## BiB₃O₆ [Pna2₁, #33]
r2SCAN meta-GGA results
magnetization M: 0.00 μB/atom